Crystal	Space group	System	Functional	Remark	Result
the reaction HCOOH* → HCO* + OH* on Ir(211) precovered with 1.6 (Cp) per nm²	-	1.82 nm² cell	RPBE//rev-vdW-DF2	not checked against measurements	reaction energy for separately adsorbed reactants and products -0.76 eV
amorphous Ga-Zn-O with Ga:Zn = 1:2	-	O atom (neighbours Ga at 1.82 Å (which has 4 O), Zn at 1.91 Å (5 O), Zn at 1.91 Å (4 O); 3.08 Å from the defect) at an O vacancy holding two H (charge 0; as two H on metals; the missing O was bonded to 1 Ga and 3 Zn; nearest metals Zn at 2.0 Å, Ga at 2.2 Å, Zn at 2.3 Å, Zn at 2.3 Å and Ga at 3.3 Å)	DFT-r2SCAN	not checked against measurements; a learned potential made the glass; with the core hole its sign may differ	initial-state chemical shift of the O 1s binding energy from its mean in the defect-free film -0.28 eV; initial-state O 1s core-level binding energy shift relative to the same atom in the defect-free structure -0.42 eV
interstitial H in amorphous In-Y oxide (In:Y = 5:1)	-	mean over sites	HSE06 (relaxed in HSE06)	a learned potential made the glass; not checked against measurements; leaves out levels buried in the valence band, so may be too shallow; some of its traps are shallow in r2SCAN, and may ionise in a larger cell	filled Kohn-Sham defect level relative to the conduction band minimum, charge -1, as a hydroxyl beside two trapped electrons -0.85 eV
CH3 adsorbed on the (0001) face of ruthenium already covered with 1.3 cyclopentadienyl ligands per square nanometer	-	lateral cell area: 1.59 nm²	rev-vdW-DF2	-	closest C(ads)–Ru(surf) contact 2.27 angstrom; adsorbate C–H bond length 1.12 angstrom
uncovered (111) face of platinum	-	C atom (in C11H10Co2O5; bonded to O and Co, and to Pt of the surface; one of 3 alike) of the adsorbed product of the step CCTBA → CO* + C11H10Co2O5* (CCTBA dissociates at its Co-C bond), 0.94 nm⁻² coverage	r2SCAN ΔSCF on r2SCAN+rVV10 geometries	its lab check passed, but had no case like this; the program warned about the relaxation's electronic state; the product may have lower forms	C 1s core-level binding energy (CLBE, Fermi-level reference, aligned to one measured peak) 285.75 eV
(0001) LaF3 surface	-	ligand transfer F* + Al(NMe2)3 → NMe2* + AlF(NMe2)2, which hands NMe2 to a top La atom (originally bonded to 9 F), A = 1.33 nm² per surface cell	ωB97M-V//r2SCAN+rVV10	r2SCAN+rVV10 missed its lab check on barriers; a lower path may exist; no saddle was found; the barrier may be largely the molecule's release from another site	activation barrier relative to the adsorbed state 2.88 eV; largest cumulative energy rise from any state to a later one on the reaction and desorption pathway 2.88 eV
amorphous La2Si2O7	-	one H2O molecule, at one cell's bottleneck, in a ring of 3 La, 1 Si and 4 O atoms, centred 1.66 Å from the nearest atom of the undisturbed glass, closest contact H to O 1.40 Å	transition-state theory on r2SCAN+rVV10	not checked against measurements; a learned potential made the glass; bonds of the glass change; for the intact gas, which may also react with the glass; uncertain by an order of magnitude or more; a real film may be far more permeable	log₁₀[P/(mol m⁻¹ s⁻¹ Pa⁻¹)] (that cell, dilute gas, 200 °C) -24.7; log₁₀[P/(mol m⁻¹ s⁻¹ Pa⁻¹)] (that cell, dilute gas, 400 °C) -22.3; log₁₀[P/(mol m⁻¹ s⁻¹ Pa⁻¹)] (that cell, dilute gas, 900 °C) -19.7
amorphous Ga-Zn-O with Ga:Zn = 5:1	-	Ga atom (bonded to 4 O; to 5 O without the defect; 2.64 Å from the defect) at an O vacancy holding two H (charge +2; as one H on metal and a hydroxyl; the missing O was bonded to 3 Ga; nearest metals Ga at 1.6 Å, Ga at 2.6 Å, Ga at 3.0 Å, Ga at 3.3 Å and Ga at 3.3 Å)	HSE06 on r2SCAN geometries	such values missed their lab check; a learned potential made the glass	⁷¹Ga quadrupolar coupling constant C_Q 22.2 MHz
Si(100)-(2×1):H, one H per surface dimer atom	-	reaction Si-H* + Fe(iPr-amd)2 → Si-Fe(iPr-amd)* + HiPr-amd (ligand exchange on a hydrogen-ended surface; iPr-amd = N,N'-diisopropylacetamidinato), lateral cell area of 1.18 nm²	r2SCAN+rVV10	crowded by its periodic images	TS distance between the H and N atoms that become bonded 1.56 angstrom; TS distance between the Fe and Si atoms that become bonded 2.85 angstrom; TS bond length of the Si–H bond that is cleaved 1.70 angstrom; TS bond length of the shorter of the two Fe–N bonds that are cleaved 1.97 angstrom; TS bond length of the longer of the two Fe–N bonds that are cleaved 2.91 angstrom; lower bound on the size of the imaginary frequency along the reaction coordinate at the TS 936 1/cm
bare m-HfO2(-111) surface	-	one impact of a neutral 25 eV Ar atom, polar angle 30° from the surface normal, flight line 0.55 Å from Hf 1.2 Å down from the top and 1.68 Å from O 0.6 Å down from the top, slab temperature 0 K, depth = distance below the highest host atom, negative if above	r2SCAN molecular dynamics	one trajectory, not a mean	potential energy change at 121.5 fs 8.51 eV
amorphous 3:2:1 indium-gallium-zinc oxide	-	In atom (neighbours O at 2.07, 2.10, 2.11, 2.11 and 2.26 Å; nearest metal Ga at 2.91 Å; 2.33 Å from the defect) at an O vacancy (charge +2; the missing O was bonded to 4 In; nearest metals In at 2.3 Å, In at 2.5 Å, In at 2.6 Å, In at 2.9 Å and In at 3.2 Å)	LAK on r2SCAN geometries	such values missed their lab check, which had only other elements; a learned potential made the glass	C_Q (e²qQ/h) of ¹¹⁵In 206 MHz; asymmetry parameter of the nuclear quadrupole interaction 0.78
bare Cu(100)	-	F atom (bonded to 2 Cu of the surface; one of 2 alike) of reacted F2 (split into 2 × F (on Cu)), coverage 0.99 per nm²	PBEsol ΔSCF on r2SCAN+rVV10 geometries	not checked against measurements; other products may be lower	F 1s XPS BE shift (ref. F bonded to F in F2 gas, adsorbate-free surface WF added) -9.26 eV
(0001) face of beta-Si3N4 carrying 6.0 NH2 sites and 6.0 NH sites per nm²	-	band of the antisymmetric N-H stretch of NH2 bonded to Hf (the higher in wavenumber of 2 such; one mode per cell) at the reacting site after the step N-HfCl2(NH2)* + NH3 → N-HfCl(NH2)2* + HCl (earlier: HfCl4 binds at N-H and loses Cl as HCl, then NH3 replaces the grafted group's Cl with NH2, releasing HCl), A_cell = 1.5 nm²	DFT-PBEsol	not checked against measurements; the product may have lower forms	absolute IR intensity A per cell (E-field perpendicular to the surface) 1.8 km/mol
surface reaction H2(a) → 2 H(a) on rhodium (111) precovered with 2.5 Me-amd per square nanometre	-	1.57 nm² cell, Me-amd: N,N'-dimethylacetamidinate	harmonic transition-state theory on RPBE//rev-vdW-DF2	-	log10 of the reverse rate constant in s⁻¹ at 300 °C, per site at unit coverages 7.7; decadic logarithm of the reactive sticking coefficient at 300 °C in the absence of blocking by the layer -1.3
Ge dangling bond (backed by two Si and one Ge) with N in place of the Ge near the interface of SiO2 on relaxed Si0.5Ge0.5(001)	-	0.5 Å from interface 2 on the Si0.5Ge0.5 side	DFT-HSE06	one site in one model; one charge is only metastable; this method missed its lab check	E(0/-1) − EV, with EV of Si0.5Ge0.5 0.94 eV; E(-1/-2) − EV, with EV of Si0.5Ge0.5 0.96 eV
normal-density SiO2 continuous random network generated by bond switching	-	one HF molecule, at one cell's bottleneck, in a ring of 8 Si and 8 O atoms, centred 1.98 Å from the nearest atom of the undisturbed glass, closest contact H to O 1.60 Å	transition-state theory on r2SCAN+rVV10	not checked against measurements; the glass is a bond-switching model; uncertain by an order of magnitude or more; a real film may be far more permeable	log₁₀[P/(mol m⁻¹ s⁻¹ Pa⁻¹)] (that cell, dilute gas, 200 °C) -16.4; log₁₀[P/(mol m⁻¹ s⁻¹ Pa⁻¹)] (that cell, dilute gas, 400 °C) -15.9; log₁₀[P/(mol m⁻¹ s⁻¹ Pa⁻¹)] (that cell, dilute gas, 900 °C) -15.4
N_O + H near the interface of amorphous Al2O3 on amorphous InGaZnO4	-	within non-crystalline InGaZnO4, 6.6 Å from interface no. 2	HISS	one site in one model; the passivant doesn't stay bonded at the defect; includes a wider rearrangement of the stack; an unsure charge correction; its depth differs with its charge; the same calculation in HSE06 missed its lab check	(+6/0) charge transition level above the VBM of amorphous InGaZnO4 2.39 eV
aqueous H2O2–HF oxidation of the Si–H bond of SiH(GeH3)2–H as a molecular model of SiGe	-	extra explicit H2O: 3, etchant: 1 M and preassociated, oxidation: multistep	PBE0-D3(BJ)/SMD//B3LYP-D4	this method missed its lab check	ΔG of the reactant complex vs. separated reactants (25 °C) 23.2 kJ mol⁻¹; Gibbs free energy difference ΔG at 25 °C of transition state 1 (Si-O formation accompanied by H transfer) with respect to the sum of the isolated reactants 135.2 kJ mol⁻¹; ΔGIM relative to the sum of the isolated reactants (adduct intermediate, T = 25 °C) 102.4 kJ mol⁻¹; Gibbs free energy of TS2 (H–O bond formation, Si–H and O–O bond cleavage) relative to the separated reactants at 25 °C 130.5 kJ mol⁻¹; G(product complex) − G(separated reactants) at 25 °C -389.2 kJ mol⁻¹
intermediate of the gas-phase ligand exchange Ru(MeCp)2 + Al(CH3)3 → Ru(MeCp)(CH3) + Al(MeCp)(CH3)2	-	2S+1 = 1, both reactant-side and product-side bonds present	ωB97X-D3(BJ)	-	entropy relative to the separated reactants at 298 K and 1 bar -175.5 J/(mol K); length of the extra ruthenium-aluminum bond connecting the two reaction partners 2.72 angstrom; MBO(Ru–Al) for the additional bond between reactants 1 and 2 0.17; sum of Hirshfeld atomic charges Σq over the fragment from reactant 1 0.22 e
gas-phase dissociation As(NH2)(NHtBu)2 → As(NHtBu)2 + NH2	-	-	B2GP-PLYP-D3(BJ)//ωB97X-D3(BJ)	not checked against measurements	0 K bond dissociation energy 2.90 eV
Ruddlesden-Popper Sr5Ti4O13 with 2 Al for Ti and 1 O vacancy in 2 formula units	-	lowest arrangement found, stress-free, space group C2	DD-PBE0 on r2SCAN+rVV10 geometries	not checked against measurements	calculated band gap 3.1 eV
0.5 ML O/W(110) in the (2×1) phase with O in threefold hollows	-	reaction N2H4 → NHNH2* + H* (dissociative adsorption), lateral cell area of 1.13 nm²	r2SCAN+rVV10	-	TS bond length of the H–N bond that is cleaved 1.35 angstrom; lower bound on the size of the imaginary frequency along the reaction coordinate at the TS 743 1/cm
orthorhombic Hf0.5Zr0.5O2(100) film on an amorphous SiO2 substrate	-	Si atom (bonded to 3 O at 1.74 to 1.93 Å; 3.2 Å from the defect's centre; 1.1 Å into the amorphous SiO2 from the interface) at an O vacancy with 2 La in place of Hf and Zr beside it (charge -2; 0.8 Å into the orthorhombic Hf0.5Zr0.5O2 from the interface) in a stack	PBEsol ΔSCF on HSE06 geometries	atoms' shifts narrowly missed their lab check; one small model of the interface; the alloy is an ordered stand-in; the frozen core made Si's shifts 12% too large in test molecules	Si 2p core-level shift with respect to the mean binding energy in the interior of a-SiO2 without the defect -2.24 eV; silicon 2p chemical shift excluding final-state screening, referred to the average photoemission line inside the amorphous SiO2 film without the defect -1.47 eV; Si 2p final-state shift, referenced to the mean peak position in the interior of the pristine amorphous SiO2 -0.77 eV
gaseous GePhCl3	-	name: trichloro(phenyl)germane	binary-encounter-Bethe (BEB) theory on G0W0 levels//ωB97X-D3(BJ)	not checked against measurements	total electron-impact ionization cross section at 10 eV 0.0397 Å²; total electron-impact ionization cross section at 12 eV 0.745 Å²; total electron-impact ionization cross section at 15 eV 3.85 Å²; total electron-impact ionization cross section at 20 eV 10.0 Å²; total electron-impact ionization cross section at 30 eV 18.6 Å²; total electron-impact ionization cross section at 50 eV 25.4 Å²
Al3Nb	I4/mmm	Au_Nb, chemical potentials bounded by the elemental phases or spontaneous vacancy formation, competing compounds not considered	optB86b-vdW on r2SCAN geometries	not checked against measurements	heat of solution of bulk gold at the Nb-rich limit 1.83 eV; heat of solution of bulk gold at the Al-rich limit 0.15 eV
interstitial oxygen near the interface between amorphous HfO2 and the underlying amorphous InGaZn4O7	-	0.5 Å into the amorphous InGaZn4O7 from interface 1, bonded to 1 Ga + 1 In + 2 Zn at charge 0, bonded to 1 Ga + 1 In + 2 Zn at charge -2	HISS	one site in one model; a metastable level in HSE06; includes a wider rearrangement of the stack; the defect moves or rebonds away from this site; the same calculation in HSE06 missed its lab check	(-1/-2) charge transition level above the VBM of amorphous InGaZn4O7 2.11 eV
AlV2C	P63/mmc	vacancy-mediated Cr diffusion, substitutional on the Al site, paired with V_Al	DFT-r2SCAN	not checked against measurements; activation energies built on it missed their lab check	barrier to migration parallel to the (001) plane 1.02 eV; peak energy of the highest impurity–vacancy exchange step, measured from the most strongly bound impurity–vacancy pair 1.02 eV
the aqueous cleavage of the Si-H bond of SiH(GeH3)2-H (a cluster model of SiGe) by NH2O⁻	-	3 further explicit waters, etchant at 1 mol/L, associative path	ωB97M-V/SMD//B3LYP-D4	this method missed its lab check; no saddle was found, so a constrained structure stands in for it	G_rel of the 1st TS (forming Si–O bond, 25 °C, zero at separated reactants) 27.7 kJ mol⁻¹
the reaction Cu(dmap)2* → Cu(CH3N(CH3)CH2C(CH3)O)(dmap)* + H* on Al/Cu-terminated θ-CuAl2(101)	-	dmap: 1-dimethylamino-2-propoxide	rev-vdW-DF2	this method missed its lab check; a bond is so stretched that an adsorbate may be little more than its pieces; the barrier may be far too high, as the path may not begin at the reactant's lowest pose; it probably has a faster way to split	intrinsic activation energy of the surface step, from the adsorbed reactant 1.56 eV
the second transition state in the aqueous cleavage of the Ga-O bond of Ga(OH)2(H2O)-OZn(OH)(H2O)2 (a cluster model of an oxide of In, Ga, Zn or Sn, such as IGZO or ITO) by H2O2 (keeping its O-O bond)	-	3 further explicit waters, etchant at 1 mol/L, a path on which the metal first binds the new group; at this point: Ga-O breaks	ωB97M-V/SMD//B3LYP-D4	-	Wiberg bond index (WBI) for the Ga-O bond to the departing group 0.17; net atomic charge of the leaving O from IAO population analysis -0.99 e
alpha-Al2O3	R-3c	Re_Al, M_tot = 1 μ_B at q = -1, M_tot = 0 μ_B at q = -2	DD-r2SCAN	-	(-1/-2) CTL above the VBM 8.33 eV; (-1/-2) CTL below the CBM 1.82 eV
gas-phase dissociation YEt2(OH) → YEt2 + OH	-	-	r2SCAN-D4//ωB97X-D3(BJ)	not checked against measurements	0 K bond dissociation energy 5.38 eV